Computed values

amorphous InGaZnO4 (cooled at 3 K/ps), O atom (neighbours Ga at 1.88 Å (which has 4 O), In at 2.19 Å (7 O), In at 2.19 Å (6 O); 3.26 Å from the defect) at an O vacancy holding one H (charge +1; as H on metal; the missing O was bonded to 2 Ga and 1 Zn; nearest metals Ga at 1.7 Å, Zn at 1.8 Å, Ga at 2.1 Å, Zn at 3.6 Å and In at 3.6 Å) by HSE06 ΔSCF on r2SCAN geometries (remark: not checked against measurements; a learned potential made the glass; includes a lasting rearrangement of the glass; without the cell's charged background, about 0.2 eV higher per unit of positive charge) -> core-level O 1s binding-energy shift (relative to its element's mean in the defect-free film) -0.54 eV